Computed values

Formula  Case  Functional  Remark  Adsorption energy ΔE_ads (exothermic negative) [eV]  ΔE_ads relative to the clean surface (positive = weaker adsorption) [eV]
SiCl2 adsorbed on the Cl-precovered (3.5 nm⁻²), Ni/Si-terminated NiSi(111) surface  periodic surface cell of 1.16 square nanometres  RPBE//rev-vdW-DF2  the same calculation in rev-vdW-DF2 missed its lab check on clean surfaces  -0.91  0.88